First-principles data

DFT-r2SCAN gives an In atom (bonded to 4 O; to 5 O without the defect; 2.45 Å from the defect) at an O vacancy (charge +2; the missing O was bonded to 2 In and 1 Ga; nearest metals Ga at 2.1 Å, In at 2.4 Å, In at 2.8 Å, Ga at 3.5 Å and In at 3.8 Å) in non-crystalline InGaZnO4 formed by cooling at 270 kelvin per picosecond (remark: not checked against measurements; a learned potential made the glass; includes a lasting rearrangement of the glass; without the cell's charged background, about 0.2 eV higher per unit of positive charge; with the core hole its sign may differ) a ΔE_B(In 1s, initial state) with respect to the pristine-film In average of 0.93 eV and a change in the atom's initial-state In 1s binding energy on introducing the defect of 0.79 eV.